Simulation summary

ferroelectric orthorhombic hafnium(IV) oxide, Hf-site W, total magnetic moment 2 μB for q = -2 and 1 μB for q = -3 | HSE06 (remark: one charge is never the lowest (negative U); such values missed their lab check) | luminescence band width at 0 K for capture of a hole by the defect with charge -3 0.42 eV